HSE06 + spin-orbit coupling predicts that the GaAs/In0.3125Al0.25Ga0.4375P heterojunction on a (001) AlAs substrate has an electron barrier from the first layer into the second of 0.215 eV, a hole barrier from the first layer into the second of 0.527 eV, a calculated first layer's gap of 1.27 eV and a calculated second layer's gap of 2.01 eV. HSE06 + spin-orbit coupling gives the CdS0.8125Se0.1875/Hg0.4375Zn0.5625S0.75Se0.25 heterojunction on a (001) Zn0.125Mg0.875Se substrate an electron barrier from the first layer into the second of -0.176 eV, a hole barrier from the first layer into the second of -0.449 eV, a calculated first layer's gap of 1.91 eV and a calculated second layer's gap of 1.28 eV. HSE06 + spin-orbit coupling predicts that the Hg0.0625Cd0.9375Se/Zn0.875Cd0.125Te heterojunction on a (110) GaSb substrate has an electron barrier from the first layer into the second of 1.33 eV, a hole barrier from the first layer into the second of -0.744 eV, a calculated first layer's gap of 1.26 eV and a calculated second layer's gap of 1.85 eV. HSE06 + spin-orbit coupling predicts that the In0.0625Ga0.9375As/GaAs0.9375P0.0625 heterojunction on a (001) GaAs substrate has an electron barrier from the first layer into the second of 0.112 eV, a hole barrier from the first layer into the second of 0.0506 eV, a calculated first layer's gap of 1.19 eV and a calculated second layer's gap of 1.35 eV. HSE06 + spin-orbit coupling gives the Si0.34375Ge0.65625/Si0.75Ge0.25 heterojunction on a (001) Si0.75Ge0.25 substrate an electron barrier from the first layer into the second of -0.191 eV, a hole barrier from the first layer into the second of 0.422 eV, a calculated first layer's gap of 0.789 eV and a calculated second layer's gap of 1.02 eV. HSE06 + spin-orbit coupling predicts that the Al0.375Ga0.625As/Al0.375Ga0.625As0.6875P0.3125 heterojunction on a (001) AlAs substrate has an electron barrier from the first layer into the second of -0.0179 eV, a hole barrier from the first layer into the second of 0.0797 eV, a calculated first layer's gap of 1.79 eV and a calculated second layer's gap of 1.85 eV. HSE06 + spin-orbit coupling predicts that the Al0.75Ga0.25N/Al0.5625Ga0.4375N heterojunction on a (0001) Al0.75Ga0.25N substrate has an electron barrier from the first layer into the second of -0.275 eV, a calculated first layer's gap of 4.92 eV and a calculated second layer's gap of 4.50 eV. HSE06 + spin-orbit coupling gives the In0.5625Ga0.4375As/In0.75Ga0.25As heterojunction on a (001) InP substrate an electron barrier from the first layer into the second of -0.0983 eV, a hole barrier from the first layer into the second of -0.0542 eV, a calculated first layer's gap of 0.601 eV and a calculated second layer's gap of 0.448 eV.